HSE12s+SOC predicts that As2 Ga3 In1 N2(11-20) (space group R3m) (3.6 Å film) has a computed electronic band gap of 2.4 eV.
MS2 predicts that InGa2TeSSe (space group Cm) has a computed electronic band gap of 1.0 eV.
DFT-LDA predicts that a Cl_O center (next to 2 Ru) in Ba2 O6 Ru1 Ta1 (space group Cmmm) (1 in 18) (remark: doubtful: it includes the strain energy of another functional's geometry) has a ΔE_sub of 2.6 eV.
HSE06 hybrid DFT gives Nb2 Ti3(001) (space group I4/mmm) (21.8 Å film) an electronic density of states near the Fermi level (within about 0.2 eV) of 1.296 states/eV per atom.
SOGGA gives a neutral Hf vacancy (next to 4 Hf and 12 Zn) in ScHf3Zn8 (space group P3m1) (36-atom cell) an electronic density of states near the Fermi level (within about 0.4 eV) of 0.808 states/eV per atom.
DFT-LDA gives a F_Cl center (site 4 of 4) in Cl8 N1 W2 (space group P-1) (1 in 24) (remark: doubtful: it includes the strain energy of another functional's geometry) a ΔE_sub of -1.8 eV.
DFT (PBEsol) predicts that a (001) slab of Hf2 Sn1 (about 14 Å thick, with Zr for the outermost Hf) has a workfunction of 3.7 eV.
r2SCAN meta-GGA predicts that a Si_Ge^{×} center (site 4 of 4) in Ge2 Si1 Sn1 (space group P3m1) (32-atom cell, from the pure elements) has a defect formation enthalpy ΔH_f of 0.1 eV.